Computed values

| formula | symmetry | case | theory | remark | result |
|---|---|---|---|---|---|
| LiNa2As | F-43m, cubic | - | r²SCAN | - | volume 19.3 Å³ per atom |
| CuAgRb2Cl6 | I4/mmm, tetragonal | - | HSEsol | - | formation energy -1.19 eV per atom |
| V3O4 | Imma, orthorhombic | - | r2SCAN+U | - | volume 10.8 Å³ per atom |
| Ir4LuCeSi4 | P4/mmm, tetragonal | - | PBE | - | shear modulus 103.4 GPa; Young's modulus 259 GPa |
| Li3B2I | P63/mmc, hexagonal | - | r²SCAN | - | formation energy -0.27 eV per atom |
| TcSc2PtO6 | Cmmm, orthorhombic | - | r²SCAN | - | volume 11.6 Å³ per atom |
| NiTeSe | P213, cubic | - | r²SCAN | - | magnetic moment 0.00 μB per atom |
| Sn2Au4Rb | I422, tetragonal | - | r²SCAN | - | volume 28.4 Å³ per atom |
| MnCs2Cl5 | P4/mmm, tetragonal | - | r2SCAN+U | - | volume 33.9 Å³ per atom |
| InLaSrO4 | C2/m, monoclinic | - | r²SCAN | - | formation energy -2.82 eV per atom |
| TiLaSrO4 | P4/nmm, tetragonal | - | r²SCAN | - | largest atomic moment 0.36 μB; magnetisation 0.00 T; size of the spin polarisation at Fermi level 0.0 %; lead of parallel spins over the best other order -7 meV per magnetic atom |
| CaRh6As4 | P-6m2 | - | PBE | - | calculated band gap 0.00 eV |
| Mn7CoO12 | C2/c, monoclinic | - | r2SCAN+U | - | volume 10.5 Å³ per atom |
| CdAu5Gd | I-4m2, tetragonal | - | r²SCAN | - | volume 19.8 Å³ per atom |
| Be3FeMo2 | P63/mmc, hexagonal | double counting: fixed, kelvin: 600 | PBEsol+DMFT at 600 K with a fixed double counting, paramagnetic | - | paramagnet's gap by DMFT 0.0 eV; mass enhancement by DMFT 1.7; electronic heat capacity coefficient γ by DMFT, per formula unit 18.2 mJ/(mol K²); paramagnet's largest lasting local moment along one axis by DMFT 0.9 μB; largest instantaneous local moment along one axis by DMFT 1.89 μB |
| La3NS3 | Pnma | gap: G0W0, wavelength: 589, thickness: 500 | r2SCAN with independent particles and G0W0's gap | - | absorption coefficient at 589 nm 0.00 per μm |
| FeCoBa2O5 | P4/mmm, tetragonal | - | the learned potential PET-OMATPES, at its own relaxed structure and not DFT's | - | volume in a learned potential, at its own relaxed structure 14.21 Å³ per atom; formation energy in a learned potential, at its own relaxed structures -2.107 eV per atom; energy above rivals in a learned potential, at its own relaxed structures 91 meV per atom |
| SrBaLi4Te4 | P2/m, monoclinic | - | HSEsol | - | magnetic moment 0.00 μB per atom |
| H4P2O2 | P1, triclinic | - | r2SCAN+D4 | - | density 1.77 g/cm³ |
| TcNbPbKO6 | F-43m, cubic | - | HSE06+D3 | - | formation energy -2.01 eV per atom |
| NiTbLiSb2 | P4/nmm, tetragonal | - | r²SCAN | - | formation energy -0.73 eV per atom |
| Ba2B5O9Cl | Cc, monoclinic | - | r²SCAN | - | formation energy -2.84 eV per atom |
| Ca2ScOsO6 | P21/c | - | r2SCAN with spin-orbit coupling | - | canting angle 1.67 °; weak moment per magnetic atom 0.074 μB |
| Ni3Cs4F12 | P2/m, monoclinic | - | r2SCAN+U | - | formation energy -2.52 eV per atom |
| SrKSb | P4/nmm, tetragonal | - | optB86b-vdW | - | volume 42.6 Å³ per atom |
| PbF3 | R-3, rhombohedral | - | HSE06 | - | calculated band gap 4.86 eV |
| Zn2CoSe3·8H2O | P21, monoclinic | - | r2SCAN+rVV10 | the magnetic order is undecided | magnetic moment 0.00 μB per atom |
| SnBrCl | Amm2, orthorhombic | - | optB86b-vdW | - | calculated band gap 2.49 eV |
| AlSbO3 | R3m, rhombohedral | - | r2SCAN+rVV10 | - | shear modulus 58 GPa; Young's modulus 150 GPa |
| InTeF7 | P21, monoclinic | start: r²SCAN | G0W0@r2SCAN | - | least direct gap by G0W0 from r2SCAN 7.24 eV; excess of the least direct gap over the band gap by G0W0 from r2SCAN 0.00 eV |
| Ta2Sr2Ba2O9 | P-3m1, trigonal | - | HSE06 | - | magnetic moment 0.00 μB per atom |
| Ga3KO5 | R32, rhombohedral | - | r²SCAN | - | volume 11.2 Å³ per atom |